[r2SCAN ΔSCF on r2SCAN+rVV10 geometries] amorphous InGaZnO4 with 6.9 OH per nm², Zn atom (in C2H5Zn; bonded to C, and to 2 O of the surface) of the adsorbed product of the step O-H* + ZnEt2 → O-ZnEt* + C2H6, coverage 0.86 per nm² (remark: not checked against measurements; one small patch, and a learned potential made the glass; the surface is metastable, as it has a lower form; the product may have lower forms): core-level Zn 2p3/2 binding-energy shift (relative to Zn bonded to 2 C in gaseous ZnEt2) = -1.55 eV, initial-state part of the Zn 2p3/2 shift (relative to Zn bonded to 2 C in gaseous ZnEt2) = -0.61 eV, final-state (screening) part of the Zn 2p3/2 shift (relative to Zn bonded to 2 C in gaseous ZnEt2) = -0.94 eV
[r2SCAN ΔSCF on r2SCAN+rVV10 geometries] pristine wurtzite ZnO(10-10), surface Zn atom (bonded to 2 O, and to N of the adsorbate; 0.2 Å above the adsorbate-free surface's top heavy atom) beside the adsorbed product of the step Hf(NMe2)4 → Hf(NMe2)3* + NMe2*, adsorbate coverage of 0.75 per nm² (remark: its lab check passed, but had no case like this; the product may have lower forms): E_B(Zn 2p3/2) − E_B(substrate Zn 2p3/2) = 0.35 eV, Zn 2p3/2 core-level shift excluding final-state screening, relative to the same line of the substrate = 0.51 eV, final-state component of the Zn 2p3/2 CLS (referenced to the substrate line) = -0.16 eV
[PBEsol ΔSCF on r2SCAN+rVV10 geometries] α-cristobalite SiO2(101) with 4.9 single silanols per nm², Zn atom (bonded to 2 Cl, and to 2 O of the surface) of intact adsorbed ZnCl2, coverage 0.61 per nm² (remark: not checked against measurements): Zn 2p3/2 chemical shift referenced to the zinc atom bonded to 2 Cl in the free ZnCl2 molecule = -2.45 eV